First-principles data

| Crystal | Symmetry | Case | Method | V/N [Å3/atom] |
|---|---|---|---|---|
| InGa2AlP4 | C2/m | - | GFN1-xTB (tight binding) | 18.7 |
| Pb2SnBr6 | R-3m | at 4 GPa | DFT (LDA) | 28.3 |